| Compound | Symmetry | System | Method | Remark | Result |
|---|---|---|---|---|---|
| MgZr₄N₅ (magnesium zirconium nitride) | I4/m | - | GGA-PBEsol | - | average DOS within approximately ±0.4 eV of the Fermi level 0.222 states/eV per atom |
| TaWMo₂N₄ (tantalum tungsten molybdenum nitride) | C2 | - | HSEsol | - | average DOS within approximately ±0.4 eV of the Fermi level 0.422 states/eV per atom |
| Zr4O | R-3 | neutral Zr interstitial, 30-atom cell | r2SCAN+SOC | - | average DOS within approximately ±0.4 eV of the Fermi level 0.660 states/eV per atom |
| C₄OZr₈ | P-4m2 | - | GGA-PBEsol | - | average DOS within approximately ±0.4 eV of the Fermi level 0.541 states/eV per atom |
| RuSb (ruthenium antimonide) | Pnma | (010) surface, 3.8-Å-thick slab | GGA-PBEsol | - | average DOS within approximately ±0.4 eV of the Fermi level 1.183 states/eV per atom |
| LaScP (lanthanum scandium phosphide) | I4/mmm | Y-on-Sc substitution (Y_Sc), site fraction 1/10 | HSE | - | average DOS within approximately ±0.4 eV of the Fermi level 0.848 states/eV per atom |
| Y5TeSe5 | P-1 | neutral Y vacancy (site 2 of 3), 33-atom cell | r2SCAN+SOC | - | average DOS within approximately ±0.4 eV of the Fermi level 0.300 states/eV per atom |
| Ti₆Rh₇Al₁₆ intermetallic | Fm-3m | neutral missing Ti atom (v_Ti), 29 atoms per supercell | r2SCAN+rVV10 | - | average DOS within approximately ±0.4 eV of the Fermi level 0.562 states/eV per atom |
| Ta₃B₄ (tantalum boride) | Immm | W-on-Ta substitution (W_Ta) (7-fold site), site fraction 1/15 | MGGAC | - | average DOS within approximately ±0.4 eV of the Fermi level 0.275 states/eV per atom |
| V3B2 | P4/mbm | Sc substituting for V (12-fold site), 1 in 18 | AM05 | - | average DOS within approximately ±0.4 eV of the Fermi level 0.483 states/eV per atom |
| Hf₂PtSi₂ (hafnium platinum silicide) | P4/mbm | - | GGA-PBEsol | - | average DOS within approximately ±0.4 eV of the Fermi level 0.383 states/eV per atom |
| Ir₅RhCo₈ intermetallic | C2 | - | HSE | - | average DOS within approximately ±0.4 eV of the Fermi level 0.490 states/eV per atom; spin polarization ratio near the Fermi energy -11.86 %; max. atomic spin moment ms 2.220 Bohr magnetons |
| NbWMo₂Co₁₂ intermetallic | Imm2 | - | r2SCAN+rVV10 | - | average DOS within approximately ±0.4 eV of the Fermi level 0.643 states/eV per atom; spin polarization ratio near the Fermi energy -4.14 %; max. atomic spin moment ms 0.755 Bohr magnetons |
| VZn3Ga3 | R-3m | - | LDA | - | average DOS within approximately ±0.4 eV of the Fermi level 0.274 states/eV per atom; Hill shear modulus 72.67 GPa; E_Hill 181.6 GPa; elastic stiffness constant C11 245.3 GPa; elastic stiffness constant C12 80.18 GPa; elastic stiffness constant C13 54.33 GPa |
| TiPdGe (titanium palladium germanide) | P-6m2 | neutral antisite Ti on the Pd sublattice (Ti_Pd), 36 atoms per supercell | GGA-PBEsol | - | average DOS within approximately ±0.4 eV of the Fermi level 0.697 states/eV per atom |
| Ta₂PtAl₃ intermetallic | P6₃/mmc | - | revTPSS | - | average DOS within approximately ±0.4 eV of the Fermi level 0.379 states/eV per atom |
| LaNiGe₂ (lanthanum nickel germanide) | Pnma | - | r2SCAN+rVV10 | - | average DOS within approximately ±0.4 eV of the Fermi level 0.390 states/eV per atom |
| Zr₂Pt₃PdSi₄ (zirconium platinum palladium silicide) | P-4m2 | neutral missing Si atom (v_Si) (site 2 of 3), 40 atoms per supercell | GGA-PBEsol | - | average DOS within approximately ±0.4 eV of the Fermi level 0.472 states/eV per atom |
| CsV5Se8 | C2/m | Sb substituting for Se (site 4 of 4), 1 in 24 | GGA-PBEsol | doubtful | average DOS within approximately ±0.4 eV of the Fermi level 0.642 states/eV per atom; spin polarization ratio near the Fermi energy 38.38 %; total magnetization of the cell 15.56 Bohr magnetons; max. atomic spin moment ms 1.701 Bohr magnetons |
| CGe₅Si₂ | Cm | neutral missing C atom (v_C), 32 atoms per supercell | HSE | - | average DOS within approximately ±0.4 eV of the Fermi level 0.137 states/eV per atom |
| La₂Rh₃Ge (lanthanum rhodium germanide) | P6₃/mmc | Al-on-Ge substitution (Al_Ge), site fraction 1/6 | HSE | - | average DOS within approximately ±0.4 eV of the Fermi level 0.481 states/eV per atom |
| rock-salt InTe | - | Pd-on-In substitution (Pd_In), site fraction 1/27 | GGA-PBEsol | - | average DOS within approximately ±0.4 eV of the Fermi level 0.443 states/eV per atom |
| 1T-Te₂Zr | - | Na-on-Zr substitution (Na_Zr), site fraction 1/9 | HSE06+D3(BJ) | - | average DOS within approximately ±0.4 eV of the Fermi level 0.281 states/eV per atom |
| WCr intermetallic | Pm-3m | vanadium-on-W substitution, 12.5% V-doped | r²SCAN | - | average DOS within approximately ±0.4 eV of the Fermi level 0.496 states/eV per atom |
| MoPt₉In₂ intermetallic | P4/mmm | Zn-on-Pt substitution (Zn_Pt) (site 3 of 4), site fraction 1/18 | GGA-PBEsol | - | average DOS within approximately ±0.4 eV of the Fermi level 0.584 states/eV per atom |
| HfPd3Te7Se | P3m1 | P substituting for Te (site 2 of 7), 1 in 21 | SOGGA | - | average DOS within approximately ±0.4 eV of the Fermi level 0.452 states/eV per atom |
| Ru₂CoNi intermetallic | P-6m2 | neutral antisite Ni on the Ru sublattice (Ni_Ru), 36 atoms per supercell | GGA-PBEsol | - | average DOS within approximately ±0.4 eV of the Fermi level 1.270 states/eV per atom; spin polarization ratio near the Fermi energy 6.11 %; max. atomic spin moment ms 1.134 Bohr magnetons |
| Ba₂WInO₆ (barium tungsten indium oxide) | Fm-3m | - | r2SCAN+D3(BJ)-ATM | - | average DOS within approximately ±0.4 eV of the Fermi level 0.588 states/eV per atom |
| Mg₆Bi₂N (magnesium bismuth nitride) | Fm-3m | - | GGA-PBEsol | doubtful | average DOS within approximately ±0.4 eV of the Fermi level 0.335 states/eV per atom |
| InSn3Se4 | P4/mmm | - | r²SCAN | - | average DOS within approximately ±0.4 eV of the Fermi level 0.198 states/eV per atom |
| Co₆HfZr₂Si₆ (cobalt hafnium zirconium silicide) | I4/mmm | Bi-on-Si substitution (Bi_Si) (site 1 of 3), 16.7% Bi-doped | r²SCAN | - | average DOS within approximately ±0.4 eV of the Fermi level 0.602 states/eV per atom |
| As₄PSe₃Y₈ | R-3m | neutral antisite P on the As sublattice (P_As) (site 1 of 2), 32 atoms per supercell | r²SCAN | - | average DOS within approximately ±0.4 eV of the Fermi level 0.285 states/eV per atom |